First-principles data

At the DFT (r2SCAN) level, Ta₄InB₄ [Cmcm, orthorhombic] shows a volume of 13 Å3/atom.

According to r2SCAN+rVV10, Ag₂SiS₃ [C2/m, monoclinic] has a volume of 21 Å3/atom.